{"compound": "Y4RuNi3", "space_group": "P4/mmm", "method": "PET-OMat-S (machine-learned potential)", "remark": "without LO-TO splitting", "highest zone-center phonon [cm-1]": 195}
{"compound": "Ir2WTi3(101)", "space_group": "P4/mmm, No. 123", "system": "film thickness 8.8 Å", "method": "HSE06", "work function [eV]": 4.03}
{"compound": "Sn3O4", "space_group": "Pbam", "system": "(100) surface, 7.3 Å film", "method": "r²SCAN", "electron affinity [eV]": 4.23}
{"compound": "MoTaSe4", "space_group": "Pmma, No. 51", "system": "freestanding sheet, 4-layer", "method": "vdW-DF2", "work function [eV]": 5.90}
{"compound": "Bi2AuMg6", "space_group": "P-62m, No. 189", "system": "neutral Au-on-Bi antisite, vs. pure elements, 27 atoms/cell", "method": "SCAN", "remark": "doubtful: it includes the strain energy of another functional's geometry", "formation energy [eV]": -0.55}
{"compound": "GaAgMgCa(110)", "space_group": "F-43m, No. 216", "system": "film thickness 7.3 Å", "method": "r²SCAN", "density of states within about 0.2 eV of the Fermi level [states/eV per atom]": 0.516}
{"compound": "Ga3In3N4As2", "space_group": "P3m1, No. 156", "system": "neutral vacancy on the In sublattice (site 2 of 3), simulation box of 36 atoms", "method": "PBEsol", "density of states within about 0.4 eV of the Fermi level [states/eV per atom]": 0.133}
{"compound": "Sn2CaS5", "space_group": "Pmmn, No. 59", "system": "freestanding sheet, 2-layer", "method": "HSE06+D3(BJ)", "electron affinity [eV]": 4.68}
{"compound": "PtK2C6N6", "space_group": "P-31m, No. 162", "system": "substitutional Al impurity at the C site, 1 in every 18 substituted", "method": "r2SCAN+D3(BJ)", "net spin moment of the cell [μB]": 1, "largest spin moment on one atom [μB]": 0.675}
{"compound": "InGaBAs3", "space_group": "Imm2", "system": "Ge substituting for As (next to 2 B), 1 in 15", "method": "PBEsol", "substitution energy [eV]": 0.41}
{"compound": "In7NP6", "space_group": "Cm, No. 8", "system": "substitutional Se impurity at the P site (site 3 of 3), 1 in every 12 substituted", "method": "r2SCAN+D3(BJ)", "calculated gap between filled and empty levels [eV]": 0.000}
{"compound": "Y3SnTe2", "space_group": "C2/m", "system": "Zr substituting for Y (site 2 of 2), 1 in 15", "method": "PBEsol", "substitution energy [eV]": 1.46}